[r²SCAN] BaAl2P2 (space group P2_1/c): √⟨u²⟩ per Cartesian component for Ba at 298 K = 0.107 Å, √⟨u²⟩ per Cartesian component for Al at 298 K = 0.093 Å, √⟨u²⟩ per Cartesian component for P at 298 K = 0.093 Å
[r2SCAN+U] MnPO4 (space group C2/c): √⟨u²⟩ per Cartesian component for Mn at 298 K = 0.071 Å, √⟨u²⟩ per Cartesian component for P at 298 K = 0.062 Å, √⟨u²⟩ per Cartesian component for O at 298 K = 0.082 Å
[r²SCAN] Li4Sm3Ge4 (space group Immm): √⟨u²⟩ per Cartesian component for Li at 298 K = 0.112 Å, √⟨u²⟩ per Cartesian component for Sm at 298 K = 0.082 Å, √⟨u²⟩ per Cartesian component for Ge at 298 K = 0.087 Å
[r²SCAN] La3ONS2 (space group C2/m): √⟨u²⟩ per Cartesian component for La at 298 K = 0.077 Å, √⟨u²⟩ per Cartesian component for O at 298 K = 0.089 Å, √⟨u²⟩ per Cartesian component for N at 298 K = 0.087 Å, √⟨u²⟩ per Cartesian component for S at 298 K = 0.099 Å
[r²SCAN] Cs4K2CuSi2O8 (space group P4_2/mnm): √⟨u²⟩ per Cartesian component for Cs at 298 K = 0.140 Å, √⟨u²⟩ per Cartesian component for K at 298 K = 0.129 Å, √⟨u²⟩ per Cartesian component for Cu at 298 K = 0.110 Å, √⟨u²⟩ per Cartesian component for Si at 298 K = 0.100 Å, √⟨u²⟩ per Cartesian component for O at 298 K = 0.130 Å
[r²SCAN] TiO2(B): √⟨u²⟩ per Cartesian component for Ti at 298 K = 0.063 Å, √⟨u²⟩ per Cartesian component for O at 298 K = 0.082 Å
[r²SCAN] MgTa2O6 (space group P321): √⟨u²⟩ per Cartesian component for Mg at 298 K = 0.069 Å, √⟨u²⟩ per Cartesian component for Ta at 298 K = 0.054 Å, √⟨u²⟩ per Cartesian component for O at 298 K = 0.069 Å
[r²SCAN] CaCoOS (space group P6_3mc): √⟨u²⟩ per Cartesian component for Ca at 298 K = 0.097 Å, √⟨u²⟩ per Cartesian component for Co at 298 K = 0.091 Å, √⟨u²⟩ per Cartesian component for O at 298 K = 0.094 Å, √⟨u²⟩ per Cartesian component for S at 298 K = 0.091 Å
[r²SCAN] L12 NbRh3: √⟨u²⟩ per Cartesian component for Nb at 298 K = 0.058 Å, √⟨u²⟩ per Cartesian component for Rh at 298 K = 0.056 Å
[r²SCAN] KCd(CO3)F (space group P-6c2): √⟨u²⟩ per Cartesian component for K at 298 K = 0.141 Å, √⟨u²⟩ per Cartesian component for Cd at 298 K = 0.109 Å, √⟨u²⟩ per Cartesian component for C at 298 K = 0.108 Å, √⟨u²⟩ per Cartesian component for O at 298 K = 0.137 Å, √⟨u²⟩ per Cartesian component for F at 298 K = 0.203 Å
[r2SCAN+U+rVV10] double perovskite Cs2NaFeCl6 (space group Fm-3m): √⟨u²⟩ per Cartesian component for Cs at 298 K = 0.143 Å, √⟨u²⟩ per Cartesian component for Na at 298 K = 0.132 Å, √⟨u²⟩ per Cartesian component for Fe at 298 K = 0.107 Å, √⟨u²⟩ per Cartesian component for Cl at 298 K = 0.142 Å
[r²SCAN] LiSr3TaO6 (space group R-3c): √⟨u²⟩ per Cartesian component for Li at 298 K = 0.232 Å, √⟨u²⟩ per Cartesian component for Sr at 298 K = 0.081 Å, √⟨u²⟩ per Cartesian component for Ta at 298 K = 0.066 Å, √⟨u²⟩ per Cartesian component for O at 298 K = 0.106 Å
[r²SCAN] SrAcAl3O7 (space group Cmm2): √⟨u²⟩ per Cartesian component for Sr at 298 K = 0.083 Å, √⟨u²⟩ per Cartesian component for Al at 298 K = 0.067 Å, √⟨u²⟩ per Cartesian component for Ac at 298 K = 0.072 Å, √⟨u²⟩ per Cartesian component for O at 298 K = 0.087 Å
[r²SCAN] LaRhSi (space group P2_13): √⟨u²⟩ per Cartesian component for La at 298 K = 0.105 Å, √⟨u²⟩ per Cartesian component for Rh at 298 K = 0.101 Å, √⟨u²⟩ per Cartesian component for Si at 298 K = 0.103 Å
[r2SCAN+rVV10] CeSe2Br2 (space group C2/m): √⟨u²⟩ per Cartesian component for Ce at 298 K = 0.128 Å, √⟨u²⟩ per Cartesian component for Se at 298 K = 0.165 Å, √⟨u²⟩ per Cartesian component for Br at 298 K = 0.156 Å
[r2SCAN+U] Sr2MnAlO5 (space group Ima2): √⟨u²⟩ per Cartesian component for Sr at 298 K = 0.079 Å, √⟨u²⟩ per Cartesian component for Mn at 298 K = 0.079 Å, √⟨u²⟩ per Cartesian component for Al at 298 K = 0.068 Å, √⟨u²⟩ per Cartesian component for O at 298 K = 0.088 Å
[r²SCAN] VIrGe (space group F-43m): √⟨u²⟩ per Cartesian component for V at 298 K = 0.060 Å, √⟨u²⟩ per Cartesian component for Ir at 298 K = 0.058 Å, √⟨u²⟩ per Cartesian component for Ge at 298 K = 0.066 Å
[r²SCAN] Ca2PbO4 (space group Pbam): √⟨u²⟩ per Cartesian component for Ca at 298 K = 0.079 Å, √⟨u²⟩ per Cartesian component for Pb at 298 K = 0.065 Å, √⟨u²⟩ per Cartesian component for O at 298 K = 0.083 Å
[r²SCAN] AlCr5Se8 (space group F-43m): √⟨u²⟩ per Cartesian component for Al at 298 K = 0.087 Å, √⟨u²⟩ per Cartesian component for Cr at 298 K = 0.087 Å, √⟨u²⟩ per Cartesian component for Se at 298 K = 0.086 Å
[r²SCAN] ZrVO4F (space group C2/m): √⟨u²⟩ per Cartesian component for Zr at 298 K = 0.071 Å, √⟨u²⟩ per Cartesian component for V at 298 K = 0.069 Å, √⟨u²⟩ per Cartesian component for O at 298 K = 0.105 Å, √⟨u²⟩ per Cartesian component for F at 298 K = 0.119 Å
[r²SCAN] corundum-type Rh2O3: √⟨u²⟩ per Cartesian component for Rh at 298 K = 0.047 Å, √⟨u²⟩ per Cartesian component for O at 298 K = 0.061 Å
[r²SCAN] V8N (space group P4_2/mnm): √⟨u²⟩ per Cartesian component for V at 298 K = 0.067 Å, √⟨u²⟩ per Cartesian component for N at 298 K = 0.067 Å
[r2SCAN+U] Mn3CrO6 (space group R-3): √⟨u²⟩ per Cartesian component for Mn at 298 K = 0.067 Å, √⟨u²⟩ per Cartesian component for Cr at 298 K = 0.055 Å, √⟨u²⟩ per Cartesian component for O at 298 K = 0.071 Å
[r²SCAN] Al2SiSe (space group I-42d): √⟨u²⟩ per Cartesian component for Al at 298 K = 0.101 Å, √⟨u²⟩ per Cartesian component for Si at 298 K = 0.095 Å, √⟨u²⟩ per Cartesian component for Se at 298 K = 0.091 Å
[r²SCAN] Ba2ZnSe2F2 (space group P-4m2): √⟨u²⟩ per Cartesian component for Ba at 298 K = 0.097 Å, √⟨u²⟩ per Cartesian component for Zn at 298 K = 0.108 Å, √⟨u²⟩ per Cartesian component for Se at 298 K = 0.101 Å, √⟨u²⟩ per Cartesian component for F at 298 K = 0.111 Å
[r2SCAN+U] Sr2MnSi2O7 (space group P-421m): √⟨u²⟩ per Cartesian component for Sr at 298 K = 0.094 Å, √⟨u²⟩ per Cartesian component for Mn at 298 K = 0.088 Å, √⟨u²⟩ per Cartesian component for Si at 298 K = 0.077 Å, √⟨u²⟩ per Cartesian component for O at 298 K = 0.104 Å
[r²SCAN] Ni7Si (space group Fm-3m): √⟨u²⟩ per Cartesian component for Ni at 298 K = 0.065 Å, √⟨u²⟩ per Cartesian component for Si at 298 K = 0.073 Å
[r2SCAN+rVV10] ordered Hg0.75Cd0.25S (space group I-42m): √⟨u²⟩ per Cartesian component for Hg at 298 K = 0.199 Å, √⟨u²⟩ per Cartesian component for Cd at 298 K = 0.149 Å, √⟨u²⟩ per Cartesian component for S at 298 K = 0.140 Å
[r2SCAN+U] AlCrSnO6 (space group P4_2nm): √⟨u²⟩ per Cartesian component for Al at 298 K = 0.062 Å, √⟨u²⟩ per Cartesian component for Cr at 298 K = 0.058 Å, √⟨u²⟩ per Cartesian component for Sn at 298 K = 0.058 Å, √⟨u²⟩ per Cartesian component for O at 298 K = 0.068 Å
[r²SCAN] Ba3ZnNb2O9 (space group P-3m1): √⟨u²⟩ per Cartesian component for Ba at 298 K = 0.079 Å, √⟨u²⟩ per Cartesian component for Zn at 298 K = 0.080 Å, √⟨u²⟩ per Cartesian component for Nb at 298 K = 0.058 Å, √⟨u²⟩ per Cartesian component for O at 298 K = 0.086 Å
[r²SCAN] κ-Ga2O3 (space group Pna2_1): √⟨u²⟩ per Cartesian component for Ga at 298 K = 0.066 Å, √⟨u²⟩ per Cartesian component for O at 298 K = 0.075 Å
[r²SCAN] Na4TlIn3O8 (space group R-3m): √⟨u²⟩ per Cartesian component for Na at 298 K = 0.102 Å, √⟨u²⟩ per Cartesian component for Tl at 298 K = 0.069 Å, √⟨u²⟩ per Cartesian component for In at 298 K = 0.067 Å, √⟨u²⟩ per Cartesian component for O at 298 K = 0.079 Å